Calculated properties

According to PBEsol on HSE06 geometries, Zn_i in diamond-cubic Ge (Fd-3m) (at the measured lattice, charge +1, spin 1/2, about Td symmetry, nucleus: Ge with 4 Ge at 2.44 to 2.45 Å, 10.11 Å from the atom with the most spin, mean of 12 alike) (remark: probably depends on the cell's size; the isotropic part lacks core polarization) has an isotropic ⁷³Ge hyperfine constant of -3.81 MHz and a ⁷³Ge axial hyperfine parameter b (defined by A∥ = a + 2b) of -0.11 MHz.